crystal, symmetry, method, modulus of elasticity in shear [GPa], tensile modulus [GPa], Poisson's ratio σ, crystal density [g/cm3], bulk modulus under hydrostatic loading [GPa], universal elastic anisotropy index, experiment
Al4Ni3Fe, P4/mmm, r²SCAN, 81.9, 209, 0.28, 5.89, 155, 1.8, -
MnLiF4, P21/c, r2SCAN+U, 33.1, 84.5, 0.28, 3.50, 63.1, 1.0, -
Er2S3, P21/m, r²SCAN, 35.6, 93.1, 0.31, 6.38, 79.8, 0.58, "Er2S3 (monoclinic, P21/m): density = 6.21 g/cm³ (theoretical density)"
AgLaSrSe2S, Cmcm, r2SCAN+rVV10, 24.6, 63.6, 0.29, 5.58, 51.3, 0.80, -
Zr2V3Fe, R-3m, r²SCAN, 47.8, 126, 0.32, 6.71, 116, 0.48, -
CuIrY, Imma, r²SCAN, 54.6, 147, 0.34, 11.2, 153, 0.62, -
Zn4Ir4Sr3, I-43m, r²SCAN, 45.8, 118, 0.29, 9.18, 93.1, 0.05, -
Nb4TaSr2O9, P4/mmm, r²SCAN, 110, 280, 0.27, 6.98, 197, 0.51, -